DFT results

crystal	case	theory	remark	energy referenced to the wurtzite film [meV per formula unit]
layered hexagonal (held flat) Al0.75Sc0.25N with Ga on 16.7% of the cation sites	clamped to the wurtzite phase's (0001) plane at -1% biaxial strain, one quasi-random Al28Sc12Ga8N48 cell	HSE06 on r2SCAN+rVV10 geometries	not checked against measurements	403.3
planar-constrained hexagonal h-Al0.75Sc0.25N with 8.33% of the cations replaced by B	in-plane cell vectors of the wurtzite phase's (0001) plane scaled by +2% biaxial strain, one special quasi-random Al32Sc12B4N48 cell	r2SCAN	not checked against measurements	153.0
planar-constrained hexagonal h-GaN with 8.33% of the cations replaced by Y	in-plane cell vectors of the wurtzite phase's (0001) plane scaled by -2% biaxial strain, one special quasi-random Ga44Y4N48 cell	LDA	not checked against measurements	593.2
planar-constrained hexagonal h-Al0.67Sc0.33N with 8.33% of the cations replaced by Ga	in-plane cell vectors of the wurtzite phase's (0001) plane scaled by 0% biaxial strain, one special quasi-random Al28Sc16Ga4N48 cell	PBEsol	not checked against measurements	205.7
layered hexagonal (held flat) AlN with B on 8.33% of the cation sites	clamped to the wurtzite phase's (0001) plane at +2% biaxial strain, one quasi-random Al44B4N48 cell	HSE06 on r2SCAN+rVV10 geometries	not checked against measurements	283.9
planar-constrained hexagonal h-Al0.67Sc0.33N with 8.33% of the cations replaced by B	in-plane cell vectors of the wurtzite phase's (0001) plane scaled by +1% biaxial strain, one special quasi-random Al28Sc16B4N48 cell	r2SCAN	not checked against measurements	171.4
planar-constrained hexagonal h-Al0.75Sc0.25N with 8.33% of the cations replaced by Ga	in-plane cell vectors of the wurtzite phase's (0001) plane scaled by 0% biaxial strain, one special quasi-random Al32Sc12Ga4N48 cell	LDA	not checked against measurements	267.0
planar-constrained hexagonal h-GaN with 16.7% of the cations replaced by Y	in-plane cell vectors of the wurtzite phase's (0001) plane scaled by -2% biaxial strain, one special quasi-random Ga40Y8N48 cell	PBEsol	not checked against measurements	497.7
AlN, layered hexagonal, buckling suppressed by constraint, cation-site dopants Zn (8.33%) and Si (8.33%)	in-plane cell vectors of the wurtzite phase's (0001) plane scaled by -3% biaxial strain, one special quasi-random Al40Zn4Si4N48 cell	r2SCAN	not checked against measurements	683.9
planar-constrained hexagonal h-ZnO with 16.7% of the cations replaced by Mg	in-plane cell vectors of the wurtzite phase's (0001) plane scaled by 0% biaxial strain, one special quasi-random Zn40Mg8O48 cell	PBEsol	not checked against measurements	221.4
planar-constrained hexagonal h-AlN with 8.33% of the cations replaced by In	in-plane cell vectors of the wurtzite phase's (0001) plane scaled by 0% biaxial strain, one special quasi-random Al44In4N48 cell	r2SCAN+rVV10	not checked against measurements	473.1
layered hexagonal (held flat) GaN with Sc on 25% of the cation sites	clamped to the wurtzite phase's (0001) plane at 0% biaxial strain, one quasi-random Ga36Sc12N48 cell	r2SCAN+rVV10	not checked against measurements	385.1
planar-constrained hexagonal h-AlN with 16.7% of the cations replaced by Y	in-plane cell vectors of the wurtzite phase's (0001) plane scaled by -1% biaxial strain, one special quasi-random Al40Y8N48 cell	LDA	not checked against measurements	435.0
layered hexagonal (held flat) Al0.75Sc0.25N with La on 8.33% of the cation sites	clamped to the wurtzite phase's (0001) plane at +3% biaxial strain, one quasi-random Al32Sc12La4N48 cell	HSE06 on r2SCAN+rVV10 geometries	not checked against measurements	173.9
layered hexagonal (held flat) Al0.75Sc0.25N with Y on 16.7% of the cation sites	clamped to the wurtzite phase's (0001) plane at -1% biaxial strain, one quasi-random Al28Sc12Y8N48 cell	LDA	not checked against measurements	241.7
planar-constrained hexagonal h-GaN with 4.17% of the cations replaced by B	in-plane cell vectors of the wurtzite phase's (0001) plane scaled by -1% biaxial strain, one special quasi-random Ga46B2N48 cell	HSE06 on r2SCAN+rVV10 geometries	not checked against measurements	574.2
planar-constrained hexagonal h-AlN with 33.3% of the cations replaced by In	in-plane cell vectors of the wurtzite phase's (0001) plane scaled by +3% biaxial strain, one special quasi-random Al32In16N48 cell	r2SCAN	not checked against measurements	339.2
planar-constrained hexagonal h-Al0.75Sc0.25N with 16.7% of the cations replaced by La	in-plane cell vectors of the wurtzite phase's (0001) plane scaled by +2% biaxial strain, one special quasi-random Al28Sc12La8N48 cell	PBEsol	not checked against measurements	183.4
planar-constrained hexagonal h-GaN with 33.3% of the cations replaced by Y	in-plane cell vectors of the wurtzite phase's (0001) plane scaled by +1% biaxial strain, one special quasi-random Ga32Y16N48 cell	LDA	not checked against measurements	280.9
AlN, layered hexagonal, buckling suppressed by constraint, cation-site dopants Mg (16.7%) and Ta (8.33%)	in-plane cell vectors of the wurtzite phase's (0001) plane scaled by +1% biaxial strain, one special quasi-random Al36Mg8Ta4N48 cell	PBEsol	not checked against measurements	214.4
planar-constrained hexagonal h-Al0.67Sc0.33N with 16.7% of the cations replaced by B	in-plane cell vectors of the wurtzite phase's (0001) plane scaled by 0% biaxial strain, one special quasi-random Al24Sc16B8N48 cell	LDA	not checked against measurements	181.2
planar-constrained hexagonal h-GaN with 16.7% of the cations replaced by La	in-plane cell vectors of the wurtzite phase's (0001) plane scaled by +3% biaxial strain, one special quasi-random Ga40La8N48 cell	HSE06 on r2SCAN+rVV10 geometries	not checked against measurements	365.0
planar-constrained hexagonal h-AlN with 16.7% of the cations replaced by Lu	in-plane cell vectors of the wurtzite phase's (0001) plane scaled by -3% biaxial strain, one special quasi-random Al40Lu8N48 cell	HSE06 on r2SCAN+rVV10 geometries	not checked against measurements	614.3
planar-constrained hexagonal h-AlN with 16.7% of the cations replaced by Sc	in-plane cell vectors of the wurtzite phase's (0001) plane scaled by +2% biaxial strain, one special quasi-random Al40Sc8N48 cell	r2SCAN+rVV10	not checked against measurements	194.4